Calculated properties

crystal; symmetry; case; method; surface energy σ [J m-2]
Ti2Pt2GaSb; I-42d; (001) surface, ending in half a plane of Pt over Ti2GaSb; DFT (r2SCAN); 2.02